Calculated properties

trigonal Pt2Se3Te3Ti (P3m1), neutral Ti on the Te site (site 3 of 3), simulation box of 36 atoms by r2SCAN+D3(BJ)-ATM => electronic DOS in a window of about ±0.4 eV centered on the Fermi energy 0.439 states/eV per atom, spin polarization near E_F 27.59 %, total magnetization of the cell 0.899 μB, maximum atom-resolved spin moment 0.300 μB
rhombohedral STeZn2 (R3m), Sb-on-S substitution (site 1 of 2), 1 out of 8 by HSE06 (remark: doubtful) => total magnetization of the cell 0.000 μB, maximum atom-resolved spin moment 0.000 μB
hexagonal AgI (P63mc), neutral vacancy on the I sublattice (site 2 of 2), simulation box of 32 atoms by PBEsol (remark: doubtful: the moment doesn't fit the electron count, so bands are partly filled on this k-mesh) => total magnetization of the cell 0.556 μB, maximum atom-resolved spin moment 0.044 μB
NbWMo2Te8 (P-6m2) by r2SCAN => electronic DOS in a window of about ±0.4 eV centered on the Fermi energy 0.295 states/eV per atom